DFT results

Zr4PdAs (P4/mcc) was studied in r²SCAN, where its plasma frequency equals 2.83 eV, its rms Fermi velocity equals 2.66 ×10⁵ m/s, its resistivity times mean free path equals 18.3 ×10⁻¹⁶ Ω m², its lowest plasma frequency equals 2.63 eV, its highest plasma frequency equals 3.19 eV and its resistivity times mean free path along best axis equals 17.4 ×10⁻¹⁶ Ω m².
Within r²SCAN+rVV10, CaCl6NaRu (P-31c) is found to have a formation energy of -1.75 eV/atom.
Br6Cs3Hg (Cmc2_1) was studied in r²SCAN+rVV10, where its nearest neighbours (Hg–Br) equals 2.57 Å, its nearest neighbours (Br–Br) equals 2.89 Å, its nearest neighbours (Cs–Hg) equals 3.49 Å and its nearest neighbours (Cs–Br) equals 3.61 Å.
GeK3S8U3 (R-3m) was studied in r²SCAN+rVV10, where its states at the Fermi level equals 0.24 per eV per atom.
Within r²SCAN, Cr2Ni6Pd (C2/m) is found to have a bulk modulus of 189 GPa.
Within r²SCAN, NbPtRuTa (Pmmm) is found to have a states at Fermi level with spin-orbit coupling of 0.77 per eV per atom and a cohesive energy with spin-orbit coupling of 6.77 eV/atom.
MoSnV4 (Cmmm) was studied in r²SCAN, where its field gradient Vzz (Mo) equals -10.1 ×10²¹ V/m², its field gradient's asymmetry (Mo) equals 0.17, its quadrupole coupling size (Mo) equals 5.38 MHz, its highest NQR line (Mo) equals 1.60 MHz, its field gradient Vzz (Sn) equals 1.39 ×10²¹ V/m² and its field gradient's asymmetry (Sn) equals 0.89.
Within r²SCAN, TiMnPd14 (P4/mmm) is found to have a mean Bader basin volume (Ti) of 9.4 Å³, a mean Bader basin volume (Mn) of 10.6 Å³ and a mean Bader basin volume (Pd) of 15.6 Å³.
Within r²SCAN, HfRh4Zn2Zr (P4/mmm) (remark: metallic, and in good metals electrons carry most of the heat) is found to have a bulk over shear modulus of 2.55, a longitudinal sound speed of 5.18 km/s, a transverse sound speed of 2.63 km/s, a mean sound speed of 2.95 km/s, a Debye temperature of 354 K and a minimum lattice thermal conductivity of 0.95 W/(m K).
Ce4NpS10 (I4/m) was studied in r²SCAN, where its nearest neighbours (Np–S) equals 2.81 Å and its nearest neighbours (Ce–S) equals 2.84 Å.
Within HSE06, C10H32CoN6O16S2 (P-1) is found to have a sizes of the largest moments within atomic spheres (Co) of 2.66 μB.
Within r²SCAN, La3NiPt (P2_1/m) is found to have a plasma frequency of 2.30 eV, a rms Fermi velocity of 2.71 ×10⁵ m/s, a resistivity times mean free path of 27.4 ×10⁻¹⁶ Ω m², a lowest plasma frequency of 1.88 eV, a highest plasma frequency of 2.82 eV and a resistivity times mean free path along best axis of 19.3 ×10⁻¹⁶ Ω m².
Within r²SCAN+U, AcMoO8P2 (P-3) is found to have an electrons per atom (filled shells, P 3p) of 1.0, a band centre from the valence band top (filled shells, P 3p) of -6.28 eV, an electrons per atom (filled shells, O 2p) of 4.9 and a band centre from the valence band top (filled shells, O 2p) of -3.98 eV.
Within r²SCAN+rVV10, HoTe3 (Cmcm) is found to have an absorption of a small sphere in water (400 to 700 nm) of 23 μm²/μm³ and an absorption of a small sphere in water (700 to 1350 nm) of 1.9 μm²/μm³.
Within HSE06, O8Sr3Ta2 (C2/c) is found to have a calculated least direct gap of 5.62 eV, a calculated band gap with spin-orbit coupling of 5.60 eV and a calculated least direct gap with spin-orbit coupling of 5.60 eV.
Within r²SCAN+rVV10, C13H16N2O4 (P-1) is found to have a mean Bader charge (C) of 0.37 e, a mean Bader charge (H) of 0.08 e, a mean Bader charge (O) of -1.19 e and a mean Bader charge (N) of -0.70 e.
Within r²SCAN, CoNi2 (C2/c) is found to have a log moment slope with log volume of 0.47 and a hydrostatic bulk modulus of 220 GPa.
AsBaRbS4 (P2_1/m) was studied in r²SCAN+rVV10, where its electron mass (along b) equals 0.51 m_e, its electron mass (at 5° from [10−1]) equals 1.2 m_e and its electron mass (at 24° from the normal to the bc plane) equals 2.2 m_e.
Within r²SCAN, CaPt2Si2Zn (P-3m1) is found to have a mean Bader charge (Ca) of 1.46 e, a mean Bader charge (Pt) of -1.72 e, a mean Bader charge (Zn) of 0.62 e and a mean Bader charge (Si) of 0.68 e.
AgGa3 (Pmm2) was studied in r²SCAN, where its unscreened plasma energy of free electrons equals 8.15 eV, its least unscreened plasma energy over polarisations equals 6.12 eV, its lowest plasmon equals 12.75 eV, its plasmonic quality −ε1/ε2 at 633 nm equals 0.73, its sunlight absorbed by an opaque piece equals 19 % and its daylight through a 10 nm film equals 9 %.
S4Sc6Sn (Cmcm) was studied in r²SCAN, where its states at the Fermi level equals 0.53 per eV per atom.
Sc3Zr2 (C2/c) was studied in r²SCAN, where its unscreened plasma energy of free electrons equals 2.23 eV, its least unscreened plasma energy over polarisations equals 2.10 eV, its lowest plasmon equals 8.33 eV, its sunlight absorbed by an opaque piece equals 42 %, its daylight through a 10 nm film equals 20 % and its width of hyperbolic range equals 0.00 eV.
AmBO3 (Pnma) was studied in HSE06, where its calculated band gap equals 3.40 eV.
Within r²SCAN, BaCaSi2 (Amm2) is found to have a field gradient Vzz (Ba) of 3.36 ×10²¹ V/m², a field gradient's asymmetry (Ba) of 0.45, a quadrupole coupling size (Ba) of 19.2 MHz, a highest NQR line (Ba) of 9.91 MHz, a field gradient Vzz (Ca) of 2.02 ×10²¹ V/m² and a field gradient's asymmetry (Ca) of 0.46.
Within r²SCAN, GeIrV (F-43m) is found to have a mean electron effective mass of 0.47 m_e.
MnRu3Sc2 (P6_3/mmc) was studied in r²SCAN, where its resistivity times mean free path along worst axis equals 16.4 ×10⁻¹⁶ Ω m².
Within r²SCAN, Au2HfPt5 (I4/mmm) is found to have an absorption of a small sphere in water (400 to 700 nm) of 12 μm²/μm³ and an absorption of a small sphere in water (700 to 1350 nm) of 3.7 μm²/μm³.
Cu2Y2Zn (P4/mbm) was studied in r²SCAN, where its mean Bader charge (Y) equals 1.58 e, its mean Bader charge (Cu) equals -1.19 e and its mean Bader charge (Zn) equals -0.78 e.
C18H20Br2N4O6 (P-1) was studied in r²SCAN+rVV10, where its electron mass (at 8° from c) equals 3.2 m_e, its electron mass (at 9° from a) equals 8.6 m_e and its electron mass (at 5° from the normal to the ac plane) equals 31 m_e.
C8H4BrNO3 (Pna2_1) was studied in r²SCAN+rVV10, where its electron density of states mass equals 5.9 m_e, its effective density of conduction states at 300 K equals 3.6e+20 per cm³, its distance to the next conduction band equals 0.00 eV, its hole mass equals 10 m_e, its hole density of states mass equals 15 m_e and its effective density of valence states at 300 K equals 1.4e+21 per cm³.
Within r²SCAN, Mg5PdIn2 (I4/mmm) is found to have a unscreened plasma energy of free electrons of 7.19 eV, a least unscreened plasma energy over polarisations of 6.68 eV, a lowest plasmon of 12.06 eV, a plasmonic quality −ε1/ε2 at 633 nm of 1.3, a sunlight absorbed by an opaque piece of 19 % and a daylight through a 10 nm film of 20 %.
Within r²SCAN, NbO4Rh (P2/c) is found to have a mean electron effective mass of 0.98 m_e.